r²SCAN+D3(BJ)-ATM+SOC predicts that Mo₄S₅Se₂Te [Pm] has a hole effective mass (harmonic mean over directions) of 0.911 m0.
TASK gives As₄CdIn₂Sn [I4̄2m] a hole effective mass (harmonic mean over directions) of 0.083 m0.
DFT-r2SCAN predicts that CdTe has a hole effective mass (harmonic mean over directions) of 0.206 m0 and a highest Gamma-point phonon wavenumber of the calculated cell of 143.7 cm⁻¹. As measured, it has a hole mass of 0.72 m_e.
DFT-r2SCAN gives Ba3WO6 [R-3] (remark: doubtful) a hole effective mass (harmonic mean over directions) of 3.956 m0.
rVV10 predicts that a two-dimensional crystal of Sb₂Se₃ [P2₁/c] (2L) has a hole effective mass (harmonic mean over directions) of 0.399 m0.
DFT-PBEsol predicts that MgZn5S2Se4 [Cm] has a hole effective mass (harmonic mean over directions) of 0.330 m0.
mBJ predicts that AsBiGa₄P₂ [P4̄2m] has a hole effective mass (harmonic mean over directions) of 0.151 m0.
DFT-PBEsol gives InAl3GaBP6 [Cm] a hole effective mass (harmonic mean over directions) of 0.292 m0 and an InGa₄BP₆–InAl₄BP₆ mixing energy (Cm endmembers as reference) of 0.264 meV/atom.
DFT-r2SCAN gives Ga₂Li₂SSe₃ [C2] a hole effective mass (harmonic mean over directions) of 0.532 m0, a median photon energy of the optical transitions of 6.279 eV and a LiGaS₂–LiGaSe₂ mixing energy (I4̄2d endmembers as reference) of 3.164 meV/atom.
MS0 predicts that FrCuO [Cmcm] has a hole effective mass (harmonic mean over directions) of 0.840 m0.
DFT (LDA) predicts that Al₄As₂GaN₃ [P1] (remark: doubtful) has a hole effective mass (harmonic mean over directions) of 1.485 m0.
PBEsol+D3(BJ) predicts that Cd₄S₅Zn [I4̄] has a hole effective mass (harmonic mean over directions) of 0.300 m0.
DFT-r2SCAN predicts that BaO₈SrW₂ [I4̄] has a hole effective mass (harmonic mean over directions) of 2.702 m0, an isotropic shear modulus μ (Hill approximation) of 30.13 GPa, a modulus of elasticity (Hill average) of 78.75 GPa, a BaWO₄–SrWO₄ mixing energy (I41/a endmembers as reference) of 9.604 meV/atom, a Poisson's ratio (Voigt–Reuss–Hill average) of 0.307 and a polycrystalline longitudinal sound velocity of 4.141 km s⁻¹.
DFT-r2SCAN predicts that Al₄As₄KO₂Rb₃ [P1] (remark: doubtful) has a hole effective mass (harmonic mean over directions) of 0.485 m0.
DFT-r2SCAN gives As₃Ga₅NP [Imm2] a hole effective mass (harmonic mean over directions) of 0.136 m0.
DFT (LDA) gives As₃Cs₂Mg₂P₃Zn₆ [C2] a hole effective mass (harmonic mean over directions) of 0.320 m0.
mBEEF predicts that Cl₆K₂S [C2/m] (remark: doubtful) has a hole effective mass (harmonic mean over directions) of 2.306 m0.
HISS gives CrPS₃Te [C2/m] a hole effective mass (harmonic mean over directions) of 0.777 m0 and a maximum spin magnetic moment on a single atom of 3.046 Bohr magnetons.
r²SCAN+D3(BJ) gives Sb2H8IBr [P4mm] a hole effective mass (harmonic mean over directions) of 0.611 m0, an isotropic shear modulus μ (Hill approximation) of 8.94 GPa, a modulus of elasticity (Hill average) of 22.94 GPa, a SbH₄Br–SbH₄I mixing energy (P4/nmm endmembers as reference) of 5.408 meV/atom and a Poisson's ratio (Voigt–Reuss–Hill average) of 0.282.
DFT (LDA) predicts that Pb₃S₂Se [Immm] (remark: doubtful: the gap is so narrow that the bands may be inverted) has a hole effective mass (harmonic mean over directions) of 0.107 m0.
WC gives Cs₂H₆NaSc [Fm3̄m] a hole effective mass (harmonic mean over directions) of 1.020 m0, an isotropic shear modulus μ (Hill approximation) of 15.07 GPa, a modulus of elasticity (Hill average) of 36.29 GPa, a stiffness matrix element C11 of 34.18 GPa and a stiffness matrix element C12 of 13.56 GPa.
optB86b-vdW gives HI₂Sc [R3m] a hole effective mass (harmonic mean over directions) of 1.206 m0.
vdW-DF2 predicts that Br₄Cl₂TiTl₂ [C2/m] (remark: doubtful) has a hole effective mass (harmonic mean over directions) of 1.563 m0.
DFT-PBEsol predicts that As₂Ca₂KRb [P4mm] has a hole effective mass (harmonic mean over directions) of 0.950 m0 and a median photon energy of the optical transitions of 3.584 eV.